Computed values

formula; symmetry; method; B0 [GPa]
ordered Mg0.25Zn0.75O; Pmn21; r²SCAN; 143
NaCdP; Pnma; r²SCAN; 51
H4Si3O4; P21/c; r2SCAN+D4; 16
L12 LuPt3; Pm-3m; r²SCAN; 202
K5Ba3Bi4Zr4O24; P-43m; r²SCAN; 144
Ni4Ge3As; Pm; GGA-PBEsol; 148
Sn2O2I; I4/mmm; r2SCAN+rVV10; 59
Cu3Cd2Ge; P4132; r²SCAN; 107